DFT results

Calculations on Na2Ge2S5 [Cmcm] with r²SCAN yield a vibrational free energy F_vib at T = 50 K of 36 meV/atom, a vibrational free energy F_vib at T = 100 K of 32 meV/atom, a vibrational free energy F_vib at T = 200 K of 12 meV/atom, a vibrational free energy F_vib at T = 298 K of -17 meV/atom, a vibrational free energy F_vib at T = 600 K of -149 meV/atom and a vibrational free energy F_vib at T = 1000 K of -383 meV/atom.
Calculations on Heusler Co₂VGa with r²SCAN yield a vibrational free energy F_vib at T = 50 K of 40 meV/atom, a vibrational free energy F_vib at T = 100 K of 38 meV/atom, a vibrational free energy F_vib at T = 200 K of 25 meV/atom, a vibrational free energy F_vib at T = 298 K of 3 meV/atom, a vibrational free energy F_vib at T = 600 K of -108 meV/atom and a vibrational free energy F_vib at T = 1000 K of -315 meV/atom.
Calculations on BaSrMgTe₃ [Pnma, No. 62] with r2SCAN+rVV10 yield a vibrational free energy F_vib at T = 50 K of 19 meV/atom, a vibrational free energy F_vib at T = 100 K of 12 meV/atom, a vibrational free energy F_vib at T = 200 K of -18 meV/atom, a vibrational free energy F_vib at T = 298 K of -59 meV/atom, a vibrational free energy F_vib at T = 600 K of -229 meV/atom and a vibrational free energy F_vib at T = 1000 K of -514 meV/atom.
With r2SCAN+U, we obtain for Bi₂NiAlO₆ [R3, No. 146] a vibrational free energy F_vib at T = 50 K of 59 meV/atom, a vibrational free energy F_vib at T = 100 K of 57 meV/atom, a vibrational free energy F_vib at T = 200 K of 47 meV/atom, a vibrational free energy F_vib at T = 298 K of 29 meV/atom, a vibrational free energy F_vib at T = 600 K of -64 meV/atom and a vibrational free energy F_vib at T = 1000 K of -244 meV/atom.
Calculations on Au2Ga2Se3S [C2] with r²SCAN yield a vibrational free energy F_vib at T = 50 K of 26 meV/atom, a vibrational free energy F_vib at T = 100 K of 19 meV/atom, a vibrational free energy F_vib at T = 200 K of -7 meV/atom, a vibrational free energy F_vib at T = 298 K of -44 meV/atom, a vibrational free energy F_vib at T = 600 K of -200 meV/atom and a vibrational free energy F_vib at T = 1000 K of -466 meV/atom.
Calculations on MoRu₇ [P-6m2, No. 187] with r²SCAN yield a vibrational free energy F_vib at T = 50 K of 36 meV/atom, a vibrational free energy F_vib at T = 100 K of 34 meV/atom, a vibrational free energy F_vib at T = 200 K of 20 meV/atom, a vibrational free energy F_vib at T = 298 K of -4 meV/atom, a vibrational free energy F_vib at T = 600 K of -122 meV/atom and a vibrational free energy F_vib at T = 1000 K of -337 meV/atom.
With r²SCAN, we obtain for PtTiO₄ [I4₁md, No. 109] a vibrational free energy F_vib at T = 50 K of 74 meV/atom, a vibrational free energy F_vib at T = 100 K of 73 meV/atom, a vibrational free energy F_vib at T = 200 K of 66 meV/atom, a vibrational free energy F_vib at T = 298 K of 52 meV/atom, a vibrational free energy F_vib at T = 600 K of -25 meV/atom and a vibrational free energy F_vib at T = 1000 K of -181 meV/atom.
Calculations on BaB2S4 [Cc] with r²SCAN yield a vibrational free energy F_vib at T = 50 K of 64 meV/atom, a vibrational free energy F_vib at T = 100 K of 60 meV/atom, a vibrational free energy F_vib at T = 200 K of 47 meV/atom, a vibrational free energy F_vib at T = 298 K of 25 meV/atom, a vibrational free energy F_vib at T = 600 K of -78 meV/atom and a vibrational free energy F_vib at T = 1000 K of -269 meV/atom.